We ran r2SCAN-L on CeNi2P2 (space group #139) (+1.6% biaxial strain in the (100) plane, other dimensions held) (remark: doubtful: the average over energy may be far from the value at the Fermi level itself, and can even change the other way) and found that its DOS within ~0.2 eV of E_F is 1.295 states/eV per atom. We ran PBEsol on TaNb3C2N2 (space group #156) and found that its DOS within ~0.2 eV of E_F is 0.497 states/eV per atom. When WZr2Mo2C5 (space group #160) is calculated with GAM, the DOS within ~0.2 eV of E_F is 0.529 states/eV per atom. When BaCaTaNbO6 (space group #216) is calculated with optB88-vdW, the DOS within ~0.2 eV of E_F is 0.282 states/eV per atom. When Ag4Au5Zn (space group P2/m) is calculated with PBEsol, the DOS within ~0.2 eV of E_F is 0.282 states/eV per atom. When Fe3Pd3Pt2Ni2 (space group #6) is calculated with r2SCAN, the DOS within ~0.2 eV of E_F is 0.744 states/eV per atom, the spin polarization near E_F is -58.37 % and the max. atomic spin moment m_s is 3.244 Bohr magnetons. We ran r2SCAN on MgHf2Pt4Zn (space group R-3m) (+2.4% uniaxial strain along [0001], other dimensions held) and found that its DOS within ~0.2 eV of E_F is 0.470 states/eV per atom, its ΔE vs. the undeformed cell is 6.925 meV/atom and its tension-positive uniaxial stress is 5.210 GPa. When AuIn2 (space group #225) (+1.5% biaxial strain in the (110) plane) is calculated with r2SCAN, the DOS within ~0.2 eV of E_F is 0.337 states/eV per atom, the Fermi velocity averaged over the Fermi surface is 11.90 10⁵ m/s, the ΔE vs. the undeformed cell is 2.364 meV/atom and the average in-plane stress (tensile positive) is 1.349 GPa.